DFT results

Measurements on N1 Ta1 (phase not stated) find a bulk modulus of 288 GPa. At the DFT-r2SCAN level, N1 Ta1 in P6₃/mmc shows a K0 of 349 GPa.
At the PET-OMat-S (machine-learned potential) level, K2TiMoO6 in P4/mmm shows a K0 of 149 GPa.
According to DFT-PBEsol, ordered Ga₁.₅Al₀.₅S₃ in R3 has a K0 of 97 GPa.
According to DFT-PBEsol, Ag1 Ni1 Sn1 in I4/mmm has a K0 of 125 GPa.
When LiCoO2 (R-3m) is measured, the bulk modulus is 149.2 GPa. At the MACE-MPA-0+D3(BJ) (machine-learned potential) level, HT-LiCoO₂ shows a K0 of 174 GPa.
According to PET-OMat-S (machine-learned potential), ordered Hf₀.₅Ti₀.₅Ge in R3̄m has a K0 of 106 GPa.
At the PET-OMAD-S (machine-learned potential) level, CuS in P63mc shows a K0 of 91 GPa.
According to revPBE, Nowotny–Juza LiZnAs has a K0 of 51 GPa.
At the PET-OMAD-S (machine-learned potential) level, Ag1 Au4 In1 in R3 shows a K0 of 137 GPa.
At the Stillinger-Weber (force field) level, Cd3ZnSe4 in P-43m shows a K0 of 57 GPa.
According to rVV10, ordered W₀.₇₅Mo₀.₂₅O₂ in P6̄m2 has a K0 of 110 GPa.
At the PBE+D3(BJ) level, ordered WS₀.₅Se₁.₅ in P3̄m1 shows a K0 of 59 GPa.
At the DFT-PBEsol level, Ge2 O7 Y2 in C2/m (keeping the Y₂Si₂O₇ lattice) shows a K0 of 140 GPa.
At the DFT-PBEsol level, isoferroplatinum (Pt₃Fe) (remark: not the ground state) shows a K0 of 256 GPa.
According to PET-OMat-S (machine-learned potential), MgY2C2 in P-6m2 has a K0 of 86 GPa.
At the PET-OMAD-S (machine-learned potential) level, ordered Mg₀.₅Cd₀.₅Se in P3m1 shows a K0 of 47 GPa.
In experiments on Br2 Mn1 (P-3m1), the bulk modulus is 18.7 GPa. At the DFT (LDA) level, Br2 Mn1 in R3̄m (remark: not the ground state) shows a K0 of 28 GPa.
At the PET-OMAD-S (machine-learned potential) level, Ti2Nb3CN4 in Immm shows a K0 of 279 GPa.
At the rigid-ion Morse (force field) level, MgZnO2 in Pmc21 shows a K0 of 134 GPa.
According to PET-OMAD-S (machine-learned potential), Ag2 Al1 Ga1 S4 in I4̄ has a K0 of 70 GPa.
At the PBE+D3(BJ) level, Mo4 S2 Se3 Te3 in P3m1 shows a K0 of 54 GPa.
According to PET-OMAD-S (machine-learned potential), Ca1 Hf1 Li2 Sn4 in P4/mmm has a K0 of 56 GPa.
At the SevenNet-0 (machine-learned potential) level, Al1 In5 P6 in Cm shows a K0 of 59 GPa.
According to PET-OMat-S (machine-learned potential), infinite-layer CaFeO₂ in P4/mmm has a K0 of 99 GPa.
According to PET-OMAD-S (machine-learned potential), Mo1 Ta2 in P3̄m1 has a K0 of 202 GPa.
Experiment gives NaI (Fm-3m) a bulk modulus of 15 GPa (isothermal, static compression). At the DFT-PBEsol level, NaCl-type NaI shows a K0 of 17 GPa.
At the DFT-PBEsol level, HfZrSn2O8 in P-4m2 shows a K0 of 174 GPa.
At the DFT (LDA) level, Al3 B1 P4 in P4̄3m shows a K0 of 104 GPa.
According to PET-OMat-S (machine-learned potential), Fe2 Ni3 Pt3 in Pmmm has a K0 of 182 GPa.
According to MACE-MPA-0 (machine-learned potential), In1 Li1 O2 in P6̄m2 has a K0 of 118 GPa.
At the DFT-PBEsol level, Mo1 Ti1 in Pm3̄m shows a K0 of 186 GPa.
At the PET-OMat-S (machine-learned potential) level, PtAsCu6 in Fm-3m shows a K0 of 151 GPa.